DFT results

Calculations on Mo5Si3 (I4/mcm) with PBEsol + defect scattering theory (remark: not checked against measurements; this defect holds the excess only below a site fraction of about 1e-08 at 400 °C) yield a residual resistivity per at.% of excess Si (dilute limit, with Mo vacancy as the compensating defect, at the 4b Mo site) of 106 μΩ cm.